polar Pca2₁ Hf0.25Zr0.75O2 containing Al on 6.25% of cation sites together with compensating O-site vacancies on 1.56% of O sites, mechanically free, single Zr23Hf7Al2O63 SQS, monodomain, long axis as 1, polarization as 3, sign of P taken from the fluorite reference; LDA (remark: not checked against measurements); piezoelectric strain constant d31: -3.0 pm/V; piezoelectric strain constant d32: -2.9 pm/V; piezoelectric strain constant d15: -6.0 pm/V; piezoelectric strain constant d24: 15.1 pm/V
adsorbate-free rutile GeO2(110), recoil ejection of Ge from the surface, Ge atom 1.09 Å below the topmost atom, with 6 Ge-O bonds to the surface, recoil along the outward surface normal, 1.07 nm² cell, 0 K; r2SCAN molecular dynamics (remark: not checked against measurements; may be off, as the trajectory didn't conserve energy well; it passes close to another atom; from the kinematics of one elastic head-on hit from behind, so not a sputtering threshold); lowest helium ion kinetic energy that can impart the threshold recoil: 45.3 eV; lowest neon ion kinetic energy that can impart the threshold recoil: 13.2 eV; lowest argon ion kinetic energy that can impart the threshold recoil: 9.79 eV; lowest krypton ion kinetic energy that can impart the threshold recoil: 9.01 eV; lowest xenon ion kinetic energy that can impart the threshold recoil: 9.78 eV; min. e-beam energy for threshold recoil: 240 keV
polar orthorhombic Hf0.5Zr0.5O2(111) thin film (space group Pca2_1) with platinum (111) top and bottom electrodes shorted together, 6 cation planes thick, ordered alloy, fcc Pt strained to fit the film, abrupt single-domain model, polarization counted from cubic fluorite, polarized from bottom to top, with one O vacancy just above cation plane 4 from the bottom (by its place in the cubic fluorite), on a site that is threefold in the bulk, one per 45 Å², neutral cell; r2SCAN+rVV10 (remark: not checked against measurements; an electrode reconstructed; the defect may be spread over several sites); Bader electron transfer from the defect to the bottom electrode atoms: 0.78; net electrons gained by the top electrode's host atoms from the defect (QTAIM): 0.16
Ta4Pd3Te16 (space group C2/m, monoclinic), relaxed using the r2SCAN functional, b the shortest axis and a the longest; LAK + Boltzmann transport with a constant mean free path (remark: the same calculation in r2SCAN missed its lab check; without dispersion, so weakly bound layers or chains may lie too far apart; the mean Hall coefficient's sign depends on the scattering that is assumed; may not be converged; so anisotropic that a polycrystal's value can lie far from the mean); orientation-averaged normal Hall coefficient at 295 K (low field, negative for n-type conduction): 6.68 ×10⁻¹⁰ m³/C
clean (111) surface of Cu2O, C atom (bonded to 3 H and C) of intact adsorbed EtSH, θ = 0.81 nm⁻²; HSE06 ΔSCF on r2SCAN+rVV10 geometries (remark: not checked against measurements; another termination may be more stable; the surface is metastable, as it has a lower form); C 1s core-level shift vs. C bonded to 3 H and C in gaseous EtSH: -0.35 eV
OH-terminated anatase TiO2(001) with 4.7 terminal OH groups per nm², reaction O-H* + Ti(NEtMe)4 → O-Ti(NEtMe)3* + HNEtMe (first ligand exchange), in-plane supercell area 1.28 nm²; rev-vdW-DF2//r2SCAN+rVV10 (remark: r2SCAN+rVV10 missed its lab check on barriers; no saddle was found); overall activation energy, largest rise from any state to a later one, with desorption included: 0.09 eV
hydrogenated a-Si containing 10 atomic percent hydrogen (represented by H12Si108), one Xe atom; PBE0-D3(BJ) on r2SCAN+rVV10 geometries (remark: not checked against measurements; a learned potential made the glass; in some cells what the saddle joins is unconfirmed, or the barrier is only a lower bound for its path, or another electronic state may be lower, or a lower path may be missing, or one of the path's saddles is unconfirmed, so the barrier may be too low); median percolation barrier for permeation through 5 glass cells, each measured from the free gas: 5.73 eV; activation energy for diffusion, from the most stable site to the top of the easiest path through the glass (median of 5 cells): 5.73 eV
CH2 adsorbed on Al/Cu-terminated θ-CuAl2(101); optB88-vdW//rev-vdW-DF2 (remark: the same calculation in rev-vdW-DF2 missed its lab check); formation energy referenced to gas-phase CH4 and H2: 1.06 eV
Rh(acac)(cod) adsorbed on Rh(111) precovered with 5.7 CO per nm², 1.57 nm² cell, acac: acetylacetonate, cod: 1,5-cyclooctadiene; rev-vdW-DF2 (remark: this method missed its lab check on clean surfaces); adsorption energy, with more negative values meaning stronger binding: -2.85 eV; coverage-induced change in adsorption energy from the clean surface (positive if weaker): -0.17 eV
gaseous Fe(iPr-amd)2⁺, sextet, cation of: bis(N,N'-diisopropylacetamidinato)iron; r2SCAN-D4//ωB97X-D3(BJ); electronic spin-state splitting E_quartet − E_sextet: 0.21 eV
dinickel silicide (Ni2Si) (space group Pnma, orthorhombic), Cl at an interstitial site (Cl_i), Cl absorbed from Cl2 gas into its preferred site, coordinated to 4 Ni and 2 Si; r²SCAN (remark: not checked against measurements; the small cell strains the interstitial, raising its energy); E_sol (no ZPE): 6.02 eV; solution energy E_sol including zero-point energy: 6.05 eV
perovskite SrHfO3 supercell of 8 formula units with 1 Hf replaced by In and another 1 by Ta, lowest-energy arrangement found, stress-free, space group P-1, pseudocubic axes with a ≤ b ≤ c, single domain at 0 K, clamped strain; r2SCAN+rVV10 with PBEsol's Born charges and ε∞ (remark: this method missed its lab check); minimum principal static relative permittivity: 25.3; intermediate principal value of the static permittivity tensor: 30.2; largest principal zero-frequency dielectric constant: 31.0
monoclinic HfO2 (space group P21/c), Sc on Hf's site next to interstitial Li, in its lowest form at each charge; HSE06 (remark: not checked against measurements); defect relaxation volume in charge state +1 at EF = E_VBM: 2.0 Å³; relaxation volume in charge state +1 with the Fermi level at the conduction band minimum: 2.0 Å³
cassiterite (stannic oxide), C dopant on an O site (C_O), total magnetic moment 0 μB for q = +4 and 1 μB for q = +3, metastable configuration at q = +3; HISS (remark: it has rearranged away from the named sites; one charge is never the lowest (negative U); the same atoms are lower as another defect; an unsure charge correction); ΔQ (+4/+3): 3.34 amu^½ Å; largest atomic displacement between the +4 and +3 charge states: 0.22 Å
Ta–O bond cleavage in TaO(OH)2-OTaO(OH)2 (a cluster model of Ta2O5) by OH⁻ in aqueous solution, 4 extra explicit H2O, [etchant] = 1 M, hydrolysis pathway; PBE0-D3(BJ)/SMD//B3LYP-D4 (remark: this method missed its lab check; the change with temperature is unreliable; the metal has fewer neighbors than in many solids, so may react far more easily than its film; the metal may hold too few waters; ωB97M-V's barriers on metals are below measured ones; forms with a further bridge, which can be much lower, were left out); log10(k_Eyring/s⁻¹) per bond at 80 °C with 1 mol/L etchant: 4.9
Al(CH3)ClF adsorbed on the ZrAl3(110) surface, D0₂₃ structure, Al-terminated; rev-vdW-DF2; length of the Al–Cl bond in the adsorbed state: 2.40 Å; length of the Al–F bond in the adsorbed state: 1.87 Å
H–Si(110) (one H on each surface Si), ordered monolayer of the alkene C6H12 (Si-H* + R-CH=CH2 → Si-CH2CH2R*, R = butyl), 4.79 molecules per square nanometre, with 2 in the computational cell; rev-vdW-DF2 (remark: not checked against measurements); grafting energy per molecule from the vapour onto the ungrafted surface (favourable when negative): -1.66 eV; grafting energy per unit area from the vapour onto the ungrafted surface (negative = favourable): -7.9 eV/nm²
amorphous Co65Ti35, melt-quenched, begun with parallel moments, atoms at rest, two spin channels in parallel; r2SCAN + Kubo-Greenwood on PBEsol geometries (remark: the same calculation in PBEsol missed its lab check on glasses; spin mixing could raise it; some moments ended antiparallel, which may not be the lowest order; this functional tends to overestimate metals' moments; a learned potential made the glass); zero-temperature resistivity: 168 μΩ·cm
a-InGaO (In:Ga = 2:1), O atom (bonded to 2 In and 2 Ga at 1.85 to 2.29 Å), quenched sample no. 4, free of defects; r2SCAN with semicore states (remark: such values missed their lab check; a learned potential made the glass); ¹⁷O C_Q: -2.45 MHz
cubic indium sesquioxide, Ca dopant on an In site (Ca_In), 6-fold O-coordinated In site, mean distance 2.18 Å, total magnetic moment 2 μB for q = +1 and 1 μB for q = 0; HSE06 (remark: the same atoms are lower as another defect; such values missed their lab check); 1D effective phonon energy ħΩ, charge +1, +1/0 CCD: 23 meV; lattice relaxation energy in charge state 0, starting from the relaxed structure of charge state +1: 1.22 eV; Huang–Rhys factor S for relaxation in charge state 0 from the geometry of charge state +1: 34; 1D effective phonon energy ħΩ, charge 0, +1/0 CCD: 32 meV; full width at half maximum of the emission band at 0 K for electron capture at charge +1: 0.51 eV
amorphous multicomponent oxide with In, Ga and Zn cations in a mole ratio of 1:4:1, O atom (bonded to 3 Ga and 1 Zn at 1.89 to 2.19 Å), quenched sample no. 3, free of defects; r2SCAN with semicore states (remark: such values missed their lab check; a learned potential made the glass); ¹⁷O C_Q: 2.64 MHz
titanium trialuminide (Al3Ti) (space group I4/mmm, tetragonal), randomly placed Ti atoms on Al sites, D022 lattice, 4% of Al sites (3.1 per 100 sites overall), SCF started from a ferromagnetic guess; LDA on PBEsol geometries (remark: relaxed without spin); N(EF): 0.51 states/(eV atom)
wurtzite aluminum nitride (space group P6_3mc, hexagonal), Li–B defect pair (Li_Al–B_Al), charge 0, spin 1, about C1 symmetry, nucleus: N with 3 Al at 1.89 to 1.90 Å and 1 Li at 2.27 Å, 3.46 Å from the atom with the most spin; PBEsol on HSE06 geometries; isotropic hyperfine parameter A_iso of ¹⁴N: 6.34 MHz; axial part b of the ¹⁴N hyperfine interaction (A∥ = a_iso + 2b): 11.9 MHz; ¹⁴N nuclear quadrupole coupling constant: 3.58 MHz; net unpaired spin inside the atomic Voronoi polyhedron: 0.525 electrons
cobalt aluminide (CoAl) (space group Pm-3m, cubic), Ar trapped at a vacancy of Al, Ar adjacent to 8 Co and 6 Al; r²SCAN (remark: run without spin, though r2SCAN would give the crystal moments); smallest ħω of the three localized Ar modes in a rigid host lattice: 24 meV; intermediate ħω of the three localized Ar modes in a rigid host lattice: 24 meV; highest of the three localised-mode energies of argon (frozen host): 24 meV